Within PBEsol ΔSCF on r²SCAN+rVV10 geometries, a surface Zn atom (bonded to 4 O; 1.3 Å below the adsorbate-free surface's top heavy atom; one of 3 alike) beside reacted AlEt3 (split into C4H10Al (on O) and C2H5 (on Zn)) on hydroxylated (0001) surface of wurtzite ZnO with 5.6 bridging OH groups per nm² (θ = 0.92 nm⁻²) (remark: its lab check passed, but had no case like this; the slab has an unscreened polarization field; the slab's own field lowers the top's lines by roughly 0.2 eV against the substrate's; other products may be lower) is found to have a ΔE_B(Zn 2p3/2) relative to the substrate line of 0.33 eV.